Within HSE06-D3(BJ)//r2SCAN+rVV10, bis(ethylcyclopentadienyl)ruthenium adsorbed on a full inhibitor layer of ethanol (bound by EtOH + OH* → C2H5O* + H2O; 5.9 per nm²) on a-HfO₂ (6.7 OH/nm²) (1.19 nm² supercell) (remark: not checked against measurements; one patch of a glass that a learned potential made) is found to have a molecular adsorption energy (negative if bound) of -0.86 eV. Within ωB97M-V//r2SCAN+rVV10, HfCl4 adsorbed on α-cristobalite SiO₂(101) surface with 4.9 Si-H groups per nm² (1.63 nm² supercell) (remark: not checked against measurements) is found to have a molecular adsorption energy (negative if bound) of -0.45 eV. Within r2SCAN+rVV10, SiH2I2 adsorbed on a full inhibitor layer of (dimethylamino)trimethylsilane (bound by SiMe3(NMe2) → SiC5H14N* + ½ H2; 2.0 per nm²) on pristine W(110) (1.48 nm² supercell) (remark: not checked against measurements) is found to have a molecular adsorption energy (negative if bound) of -0.43 eV. Within optB88-vdW//r2SCAN+rVV10, thiophene adsorbed on pristine Cu(111) (0.88 nm² supercell) (remark: not checked against measurements) is found to have a molecular adsorption energy (negative if bound) of -0.64 eV. Butylamine adsorbed on pristine Mo(110) (1.12 nm² supercell) was studied in RPBE//r2SCAN+rVV10 (remark: not checked against measurements), where its molecular adsorption energy (negative if bound) equals -0.37 eV. Within rev-vdW-DF2//r2SCAN+rVV10, tricarbonyl(cycloheptatriene)molybdenum adsorbed on β-Si3N4(0001) with 6.0 OH and 6.0 NH per nm² (1.50 nm² cell) (remark: not checked against measurements; the slab has a lower form) is found to have a molecular adsorption energy (negative if bound) of -0.66 eV. MoO2Cl2 adsorbed on a full inhibitor layer of aniline (bound by aniline → aniline*; 0.9 per nm²) on amorphous Al₂O₃ bearing 7.2 fluorine atoms per square nanometer (1.11 nm² supercell) was studied in rev-vdW-DF2//r2SCAN+rVV10 (remark: not checked against measurements; includes a rearrangement of the surface; one patch of a glass that a learned potential made; the slab has a lower form), where its molecular adsorption energy (negative if bound) equals -0.75 eV. Within r2SCAN+rVV10, bis(ethylcyclopentadienyl)ruthenium adsorbed on a full inhibitor layer of diethyl sulfide (bound by Et2S → C2H5S* + C2H5*; 2.5 per nm²) on pristine Ru(0001) (1.57 nm² supercell) (remark: not checked against measurements) is found to have a molecular adsorption energy (negative if bound) of -0.80 eV. Within optB88-vdW//r2SCAN+rVV10, HfCl4 adsorbed on a full inhibitor layer of butanethiol (bound by BuSH + OH* → C4H9S* + H2O; 3.1 per nm²), less one molecule per cell, on a-Ta₂O₅ (4.7 OH/nm²) (1.27 nm² supercell) (remark: not checked against measurements; includes a rearrangement of the surface; one patch of a glass that a learned potential made; the slab has a lower form) is found to have a molecular adsorption energy (negative if bound) of -1.83 eV. Mo(CO)6 adsorbed on amorphous WO3 with 4.1 OH per nm² (a model of tungsten's native oxide) (1.46 nm² cell) was studied in HSE06-D3(BJ)//r2SCAN+rVV10 (remark: not checked against measurements; one patch of a glass that a learned potential made), where its molecular adsorption energy (negative if bound) equals -0.79 eV. WCl5 adsorbed on TiN (100), bare (1.16 nm² supercell) was studied in r2SCAN+rVV10 (remark: not checked against measurements), where its molecular adsorption energy (negative if bound) equals -5.82 eV. Within rev-vdW-DF2//r2SCAN+rVV10, H2 adsorbed on AlN(0001), with NH2 on three in four of the top Al atoms and NH3 on the rest, carrying the product of Mo(CO)6 → Mo(CO)5* + CO (1.00 nm² supercell) (remark: not checked against measurements; the polar slab has an unscreened field) is found to have a molecular adsorption energy (negative if bound) of -0.08 eV.